Calculated properties

rev-vdW-DF2 on r²SCAN+rVV10 geometries gives the reaction Si-O + CH3OH → Si-OCH3 + H-O of one molecule with one Si-O bond in SiO2 glass with six Si atoms per OH group (represented by Si36O75H6) (averaged over 3 representative bonds) (remark: barely checked against measurements; the glass is a bond-switching model; probably about 0.2 eV too low, to judge by coupled cluster on molecules; at some sites it includes a lasting rearrangement of the glass; at some sites a higher saddle may lie on the way) a transition-state energy (relative to the free gas and the empty glass) of 1.58 eV.
HSE06 on r²SCAN geometries gives InAlP2 in the P-4m2 structure with 6.25% substitution of Al by Sn (6.8×10²⁰ cm⁻³) (ordered alloy, neutral dopants in a periodic supercell, undoped r2SCAN lattice parameters, without SOC) (remark: not checked against measurements) an energy of the conduction valley at 0.21 of the way from Γ to Z relative to the band edge (undoped host) of 0.135 eV, a change on doping in the energy of the conduction valley at 0.21 of the way from Γ to Z relative to the band edge of -0.031 eV, an energy of the conduction valley at R relative to the band edge (undoped host) of 0.323 eV and a change on doping in the energy of the conduction valley at R relative to the band edge of 0.018 eV.
hybrid DFT (HSE06) gives a defect pair of an O monovacancy and H in an interstitial position (V_{O}–H_{i}) in m-hafnium oxide (O site type: 3 × Hf at mean 2.08 Å, spin polarization 1 μB at q = +2 and 0 μB at q = +1, metastable minimum used for q = +2) (remark: one charge is never the lowest (negative U); the pair isn't bound at some charges; such values missed their lab check) a relaxation energy (charge +2, from the geometry of charge +1) of 0.49 eV, a Huang Rhys factor (charge +2, from the geometry of charge +1) of 12, an effective phonon energy (charge +2, along the +2/+1 configuration coordinate) of 24 meV, a relaxation energy (charge +1, from the geometry of charge +2) of 1.19 eV, a Huang Rhys factor (charge +1, from the geometry of charge +2) of 35 and an effective phonon energy (charge +1, along the +2/+1 configuration coordinate) of 29 meV.
r²SCAN with half a core hole gives an O atom (neighbours Ga at 1.79 Å (which has 3 O), Ga at 1.87 Å (4 O), Zn at 2.01 Å (4 O); 3.62 Å from the defect) at an O vacancy (charge +2; the missing O was bonded to 1 In, 1 Ga and 1 Zn; nearest metals In at 2.1 Å, Zn at 2.3 Å, Ga at 2.6 Å, Ga at 3.7 Å and Ga at 3.9 Å) in amorphous In-Ga-Zn oxide (In:Ga:Zn = 1:2:1) (remark: such values missed their lab check; a learned potential made the glass) a shift of the onset of the O K-edge absorption (relative to the same atom without the defect) of -0.80 eV and a shift of the centroid of the O K-edge absorption (relative to the same atom without the defect) of -0.28 eV.
DFT-PBEsol gives an adsorbed Al2 cluster on the basal plane of monolayer 1T-HfS2 (no reaction with the surface) (remark: the same calculation in r2SCAN+rVV10 missed its lab check) an energy of the heaped or upright form less the flat-lying form of 0.81 eV.
hybrid DFT (HSE06) gives near-interfacial arsenic vacancy in the HfO2/GaAs(110) system (at 3.1 Å into GaAs off interface 1, the GaAs (110) upper face bordering HfO2, with bonds to 4 Ga) (remark: one site in one model; one charge is only metastable; the defect moves or rebonds away from this site; this method missed its lab check) a transition level above valence band of GaAs (-1/-2) of 1.37 eV, a transition level below conduction band of GaAs (-1/-2) of -0.12 eV, a transition level above valence band of amorphous HfO2 (-1/-2) of 4.82 eV and a transition level below conduction band of amorphous HfO2 (-1/-2) of 0.74 eV.
ωB97M-V/SMD//B3LYP-D4 predicts that the second TS of F⁻-induced Si–O bond scission in aqueous Si(OSiH3)F2-OSiH3 (a molecular model of SiO2) (4 further explicit waters, etchant at 1 mol/L, associative path; at this point: Si-O forms) has a Si-O Wiberg bond order (bond to the leaving group) of 0.61, an intrinsic atomic orbital charge on the central Si of 1.97 e, an intrinsic atomic orbital charge on the leaving O of -1.00 e and a Si-O Wiberg bond order (forming bond) of 0.07.
binary-encounter-Bethe (BEB) theory on Hartree-Fock orbitals with an ωB97M-V threshold predicts that gaseous ZrCl3(OEt) (name: trichloro(ethoxo)zirconium) (remark: not checked against measurements) has a total electron-impact ionization cross section at 12 eV of 0.167 Å² and a total electron-impact ionization cross section at 15 eV of 1.79 Å².
ωB97X-D3(BJ) gives the gas-phase TaCl5 + GeH4 ligand-exchange product complex before dissociation into TaHCl4 and GeH3Cl (total electron spin 0) an entropy at 298 K and 1 bar relative to the separated reactants of -126.0 J/(mol K) and a total Hirshfeld charge on the first reactant's atoms of -0.13 e.
binary-encounter-Bethe (BEB) theory on G0W0 levels//ωB97X-D3(BJ) gives gaseous Ir(NO) (name: nitrosyliridium) (remark: not checked against measurements) a total electron-impact ionization cross section at 70 eV of 11.3 Å², a total electron-impact ionization cross section at 100 eV of 11.0 Å², a total electron-impact ionization cross section at 200 eV of 8.84 Å², a total electron-impact ionization cross section at 500 eV of 5.30 Å² and a total electron-impact ionization cross section at 1000 eV of 3.24 Å².
PBEsol on rescaled r²SCAN geometries gives an extra C atom in amorphous TaN (in one cell, at the most stable site, with nearby atoms Ta 2.09, Ta 2.16, Ta 2.20, Ta 2.22, Ta 2.31, Ta 2.40 Å away, without zero-point energy) (remark: not checked against measurements; a most stable site has a host atom moved to another place, and a lower one may have been missed; a learned potential made the glass) a solution energy at the most stable site (per atom, from diamond) of -0.94 eV.
r²SCAN ΔSCF on r²SCAN+rVV10 geometries predicts that a Mo atom (in Cl4Mo; bonded to 4 Cl, and to 3 Ni of the surface) of the adsorbed product of the step MoCl5 → MoCl4* + Cl* on uncovered (111) face of nickel (adsorbate coverage of 1.20 per nm²) (remark: its lab check passed, but had no case like this; its calibration, in a metal, may not carry over; the product may have lower forms; about the mean of a spin-split line; less sure for a transition metal in a compound) has a core-level Mo 3d5/2 binding energy (from the Fermi level, calibrated to one measured line) of 228.00 eV.